[PBEsol ΔSCF on r2SCAN+rVV10 geometries] OH-terminated β-Ga2O3(010) with 5.8 terminal and 5.8 bridging hydroxyls per nm², O atom (in C2H6GaO3; bonded to O and C) of the adsorbed product of the step O-GaMe2* + O3 → O-GaMe(OOOMe)* (earlier: GaMe3 binds at O-H and loses Me as CH4), adsorption density 0.73 nm⁻² (remark: not checked against measurements; the product may have lower forms; less sure, as electrons probably drifted into a level that the hole pulls down): O 1s binding energy shift relative to O bonded to O in gas-phase O3 = -2.96 eV
[r2SCAN ΔSCF on HSE06 geometries] amorphous Al2O3 on amorphous InGaZn4O7, O atom (bonded to 2 Al at 1.78 to 1.92 Å and 2 Zn at 2.02 to 2.15 Å; 2.7 Å from the defect's centre; 0.2 Å into the amorphous Al2O3 from the interface) at an O vacancy with added F (charge +1; 2.1 Å into the amorphous Al2O3 from the interface) in a stack (remark: atoms' shifts narrowly missed their lab check; one small model of the interface): O 1s core-level shift with respect to the mean binding energy in the interior of a-Al2O3 without the defect = 0.26 eV
[HSE06 ΔSCF on r2SCAN geometries] amorphous In-Zn oxide (In:Zn = 2:1), O atom (neighbours In at 2.09 Å (which has 6 O), In at 2.14 Å (5 O), In at 2.22 Å (5 O); 2.62 Å from the defect) at interstitial H (charge -1; as H on metal; nearest metals Zn at 1.7 Å, In at 2.0 Å, Zn at 2.5 Å, In at 3.1 Å and In at 3.3 Å) (remark: not checked against measurements; a learned potential made the glass; usually not the lowest form at this charge; includes a lasting rearrangement of the glass; without the cell's charged background, about 0.2 eV higher per unit of positive charge): XPS chemical shift ΔE_b of the O 1s level relative to its mean in the defect-free film = -0.75 eV
[RPBE ΔSCF on r2SCAN+rVV10 geometries] bare Ru(0001), O atom (bonded to C; one of 2 alike) of intact adsorbed dicobalt hexacarbonyl tert-butylacetylene, coverage 0.63 per nm² (remark: not checked against measurements; partly dissociated, with a bond stretched by over 18%; a charge-transfer final state, so the main line may lie higher): ΔE_B(O 1s) + Φ(adsorbate-free surface), relative to gaseous Co2(CO)6(HC≡CtBu), O bonded to C = -2.08 eV